Computed values

We ran harmonic transition-state theory on optB88-vdW//rev-vdW-DF2 on SiBrI<sub>2</sub>* dissociation into SiI<sub>2</sub>* and Br* on the Si-terminated C49-TiSi<sub>2</sub>(021) surface (a < c < b) (remark: the same calculation in rev-vdW-DF2 missed its lab check on barriers; an adsorbate has partly split; the surface itself rearranges) and found that its log10 of the backward rate constant in site⁻¹ s⁻¹ at 300 °C and unit coverages is 5.1.

We ran r2SCAN+rVV10 on anatase TiO<sub>2</sub>:In,Li (1 In replacing Ti, 1 interstitial Li, 16-formula-unit cell) (lowest arrangement found, stress-free, space group Pm) (remark: not checked against measurements; functionals give different space groups) and found that its O weight at the valence band maximum (VBM) is 0.97 and its relative contribution of Ti orbitals to the CB edge is 0.97.